r2SCAN ΔSCF on r2SCAN+rVV10 geometries predicts that a surface Rh atom (bonded to 9 Rh, and to Al of the adsorbate; level with the adsorbate-free surface's top heavy atom; one of 2 alike) beside the adsorbed product of the step AlCl3 → AlCl2* + Cl* on bare Rh(111) (coverage 1.01 per nm²) (remark: its lab check passed, but had no case like this; the product may have lower forms) has a Rh 3d5/2 core-level binding energy relative to E$_F$ (calibrated against one experimental peak) of 306.86 eV, a Rh 3d5/2 binding energy shift relative to the substrate peak of -0.36 eV, an initial-state Rh 3d5/2 chemical shift referenced to the substrate signal of -0.53 eV and a relaxation contribution to the Rh 3d5/2 chemical shift with respect to the substrate peak of 0.17 eV.